First-principles data

4H-silicon carbide, complex of a S substitutional on C and a Mg substitutional on Si, in 4H, q=+1, spin 1/2, on quasi-cubic (k) sites of both C and Si, approx. C1 point symmetry / DD-PBE0 on HSE06 geometries / net spin on all the C atoms 0.91 electrons / net spin on all the Mg atoms 0.05 electrons / net spin on all the S atoms 0.01 electrons / net spin on all the Si atoms 0.03 electrons
carbon (Fd-3m), substitutional Ni dopant, q = -1, S = 3/2, approximately Td symmetry / HSE06 / net spin on all the C atoms 1.55 electrons / net spin on all the Ni atoms 1.45 electrons
monoclinic hafnium oxide, complex of a La substitutional on Hf and a C substitutional on O, S = 1/2 center of charge -2 and roughly C1 symmetry, on the O site coordinated by 4 Hf at 2.20 Å on average / HSE06 / net spin on all the C atoms 0.71 electrons / net spin on all the Hf atoms 0.06 electrons / net spin on all the La atoms 0.09 electrons / net spin on all the O atoms 0.15 electrons
monoclinic ZrO2 (P21/c), C on O's site next to Mg on Zr's site, charge 0, spin 1, on the O site with 3 Zr at a mean 2.09 Å, about C1 symmetry / r2SCAN on HSE06 geometries / net spin on all the C atoms 1.18 electrons / net spin on all the Mg atoms 0.02 electrons / net spin on all the O atoms 0.52 electrons / net spin on all the Zr atoms 0.28 electrons